Simulation summary

Crystal & Case & Theory & Remark & log10 of the reactive sticking probability at 300 °C, assuming no blocking by the layer \\
\hline
H transfer from adsorbed HCOOH to the surface, leaving adsorbed HCOO, on Ir(111) already bearing 1.9 MeCp ligands per square nanometer & 1.61 nm² of surface per periodic cell & harmonic transition-state theory on RPBE//rev-vdW-DF2 & any barrier to entering the layer is left out & -6.6 \\
HI* → H* + I* on PF$_{3}$-precovered Ru(0001) (2.9 PF$_{3}$/nm²) & 1.02 nm² of surface per periodic cell & harmonic transition-state theory on rev-vdW-DF2 & this method missed its lab check on clean surfaces' barriers; any barrier to entering the layer is left out; the saddle is mainly another motion than the bond's breaking & 0.0 \\
reaction HCOOH* → HCO* + OH* on Rh(111) precovered with 1.9 (MeCp) per nm² & 1.57 nm² of surface per periodic cell & harmonic transition-state theory on rev-vdW-DF2 & this method missed its lab check on clean surfaces' barriers; any barrier to entering the layer is left out & -2.0 \\